DFT results

| Crystal | System | Theory | Remark | d_min(Cl_ads-Hf_surf) [Å] | d_min(Si_ads-O_surf) [Å] | Largest Si-Cl bond length change, adsorbed minus free molecule [Å] | Largest-magnitude change in Si-Si bond length on adsorption (signed) [Å] |
|---|---|---|---|---|---|---|---|
| Si2Cl6-adsorbed hydroxylated m-HfO2 (-111) surface, 2.3 bridging and 2.3 terminal OH groups/nm² | undissociated, 0.76 molecules/nm² | r²SCAN+rVV10 | partly dissociated, with a bond stretched by over 18%; at best metastable, as a reacted form is lower in r2SCAN+rVV10 | 2.61 | 1.72 | 0.470 | 0.035 |